Computed values

When monoclinic La2Ti2O7 is calculated with r2SCAN with HSE06 band edges (remark: only lower bounds), the p-type Fermi-level pinning energy relative to the valence band maximum is 1.65 eV and the n-type doping limit below the CBM is -0.15 eV.

When AgScSe2 (silver scandium selenide) (space group P-3m1) is calculated with r2SCAN with HSE06 band edges, the p-type Fermi-level pinning energy relative to the valence band maximum is -0.12 eV and the n-type doping limit below the CBM is 0.96 eV.

When K4ZnAs2 (potassium zinc arsenide) (space group R-3m) is calculated with r2SCAN+rVV10 with HSE06 band edges, the p-type Fermi-level pinning energy relative to the valence band maximum is 0.73 eV and the n-type doping limit below the CBM is -1.09 eV.

We ran r2SCAN+rVV10 with HSE06 band edges on Cu2HgSnTe4 (space group I-42m) and found that its p-type Fermi-level pinning energy relative to the valence band maximum is -0.06 eV and its n-type doping limit below the CBM is -0.01 eV.

We ran r2SCAN with HSE06 band edges on Ca3SeS2 (space group P-3m1) and found that its p-type Fermi-level pinning energy relative to the valence band maximum is -0.37 eV and its n-type doping limit below the CBM is -1.27 eV.

When Sc3GaTe6 (space group Cmc21) is calculated with r2SCAN+rVV10 with HSE06 band edges, the p-type Fermi-level pinning energy relative to the valence band maximum is -0.27 eV and the n-type doping limit below the CBM is 0.18 eV.

We ran r2SCAN with HSE06 band edges on KBi4F13 (potassium bismuth fluoride) (space group I-4) and found that its p-type Fermi-level pinning energy relative to the valence band maximum is 1.30 eV and its n-type doping limit below the CBM is 1.97 eV.

We ran r2SCAN with HSE06 band edges on KGaH4 (potassium gallium hydride) (space group Pnma) and found that its p-type Fermi-level pinning energy relative to the valence band maximum is 3.42 eV and its n-type doping limit below the CBM is 0.95 eV.